r2SCAN+rVV10 gives a surface N atom (bonded to H and Si, and to Hf of the adsorbate; accepting an H bond from N; 0.1 Å above the adsorbate-free surface's top heavy atom) beside the adsorbed product of the step N-H* + HfCp(NMe2)3 → N-Hf(NMe2)3* + CpH on β-Si3N4(0001) with 6.0 NH2 and 6.0 NH per nm² (coverage 0.67 per nm²) (remark: the product may have lower forms) a N–H bond length of 1.01 Å, a N–Si bond length of 1.70 Å, a distance from surface N to the bonded Hf atom of the adsorbate of 2.12 Å and a H-bond distance as acceptor, measured to the H on the donor N of 2.23 Å.